[HSE06] ordered Mg0.25Cd0.375Zn0.375S (space group Pm), neutral Cd-site vacancy (site 1 of 3), supercell of 32 atoms: calculated widest gap near the Fermi level = 2.181 eV, calculated gap between filled and empty levels = 0.000 eV, net spin moment of the cell = 2 μB, largest spin moment on one atom = 0.366 μB
[LDA] NbVI6 (space group P-31m) (remark: doubtful: the moment doesn't fit the electron count, so bands are partly filled on this k-mesh): calculated gap between filled and empty levels = 0.000 eV
[LDA] In4Ga2Sb5P (space group C2) (remark: doubtful: it includes the strain energy of another functional's geometry): formation energy = 0.02 eV/atom
[OFR2] Ba2CaRuO6 (space group Fm-3m) (remark: not the ground state): volume = 14.3 Å³/atom
[r2SCAN] A15 triniobium aluminide: density of states within about 0.4 eV of the Fermi level = 1.204 states/eV per atom
[HSEsol] AgZnPO4 (silver zinc phosphate) (space group I-4), (100) slab, thickness t = 12.8 Å: calculated smallest direct gap = 3.781 eV
[r2SCAN] ZnZr (space group Pm-3m), neutral interstitial O, supercell of 32 atoms: largest shift of a host atom = 0.399 Å
[HISS] LiCrSe2 (space group P-3m1): net magnetic moment = 0.75 μB/atom
[HSEsol] Sc3CuAl2, (101) film, thickness ≈ 12 Å, indexed as {310} in the underlying cubic cell, In substituted for the outermost Al: density of states within about 0.2 eV of the Fermi level = 0.375 states/eV per atom
[r2SCAN] Al2Cu (010) surface (space group P2_1/m), thickness t = 5.6 Å: density of states within about 0.2 eV of the Fermi level = 0.345 states/eV per atom
[r2SCAN+D3(BJ)-ATM] Ti3Ru4Al (space group I4/mmm), (100) surface, 8.6 Å film: work function = 4.59 eV
[PBEsol] V5Al3 (100) surface (space group I-4m2), thickness t = 9.2 Å: work function = 4.57 eV
[r2SCAN] TaCu2Al (space group P4mm), neutral Al-on-Ta antisite, relative to the pure elements, supercell of 32 atoms: formation energy = 0.10 eV
[HSEsol] SnPS3 (space group R-3), sheet, 1-layer slab: calculated band gap = 2.27 eV
[EAM (force field)] Fe4NiPt3 (space group I4/mmm): shear modulus (Hill average) = 49.47 GPa, Young's modulus (Hill average) = 136.4 GPa, highest zone-centre vibration of the computed cell = 248.2 cm⁻¹, energy of mixing from FePt and FeNi in the P4/mmm structure = -5.269 meV/atom, Poisson's ratio (Hill average) = 0.379, longitudinal speed of sound in a polycrystal = 4.160 km/s
[PET-OMat-S (machine-learned potential)] Fe4Pt4Ni5 (space group I4/m): volume = 12.8 Å³/atom
[HSE06] Co2B (dicobalt boride) (space group I4/mcm), Ta atom occupying a Co lattice site, 1-in-16 replacement: density of states within about 0.4 eV of the Fermi level = 0.216 states/eV per atom, spin polarisation near the Fermi level = 6.32 %, net spin moment of the cell = 22.14 μB, largest spin moment on one atom = 1.980 μB
[r2SCAN] Si11C (space group P3m1): lattice constant a = 3.718 Å, lattice constant c = 18.56 Å
[rVV10] TiMo3S6Se2 (space group Pmm2), neutral Mo-on-Ti antisite, relative to the pure elements, supercell of 48 atoms: formation energy = 0.68 eV
[PBEsol] MgZrRhIn (110) surface (space group F-43m), thickness t = 4.6 Å: work function = 3.84 eV
[HSE06] ordered AgCd0.5Hg1.5AlS4 (space group C2): density = 5.391 g/cm³, mean distance to the nearest neighbour = 2.380 Å, lattice constant a = 7.984 Å, lattice constant b = 12.14 Å, lattice constant c = 7.881 Å, β of the conventional cell = 89.94 °
[PBEsol] AgSnSb (110) surface (space group F-43m), thickness t = 9.5 Å (remark: doubtful): work function = 4.48 eV
[PET-OMat-S (machine-learned potential)] CrMnRuSb (110) surface (space group F-43m), thickness t = 8.6 Å: surface energy = 1.21 J/m2
[BEEF-vdW] MoMn2Ga (space group P4/mmm), W atom occupying a Mo lattice site, with 12.5% tungsten (remark: doubtful): net spin moment of the cell = 5.374 μB
[LDA] Ti2Se3 (10-11) surface (space group R-3c), thickness t = 10.3 Å: density of states within about 0.2 eV of the Fermi level = 0.674 states/eV per atom
[WC] AuAg2In (space group I-4m2) (remark: doubtful: it includes the strain energy of another functional's geometry): formation energy = -0.12 eV/atom
[PET-OMat-S (machine-learned potential)] ZnIn2SeS3 (space group Cm): volume = 25.7 Å³/atom
[HSE06] Ni5GeAs2, (001) film, thickness ≈ 11 Å, indices referred to the ordered cell: work function = 5.17 eV
[HISS+SOC] TlCl2Br (space group Cm), sheet, 2L (remark: doubtful): ionization energy = 8.34 eV
[PBEsol] HfScNi2Al10 (space group I4/mmm): formation energy = -0.46 eV/atom
[HISS] LaTaSi3, (11-20) film, roughly 9 angstroms thick, using the ordered phase's crystallographic axes, outermost silicon atoms replaced by germanium: density of states within about 0.2 eV of the Fermi level = 0.501 states/eV per atom
[r2SCAN] CaAg2GeSi (space group I4mm), neutral Si vacancy, 25-atom cell, from the pure elements: formation energy = 1.16 eV